Calculated properties

crystal  system  functional  remark  position of the +1/0 level above the valence-band top of orthorhombic Hf0.5Zr0.5O2 [eV]
vacant O site near the interface of orthorhombic-phase Hf0.5Zr0.5O2(100) on amorphous SiO2  2.1 Å into the amorphous SiO2 from interface 2, at a site bonded to 2 Si  DFT-r2SCAN  one site in one model; one charge is only metastable; the same calculation in HSE06 missed its lab check  -0.09